First-principles data

formula & symmetry & method & calculated smallest valence-to-conduction band gap at the same k-point [eV] \\
\hline
Y2SnSe4 (yttrium tin selenide) & C2/m, no. 12 & optB88-vdW & 1.456 \\